Computed values

compound  symmetry  theory  atomic volume [Å3/atom]
Mg3Au3Ge  R-3m  DFT-HSE06  19.6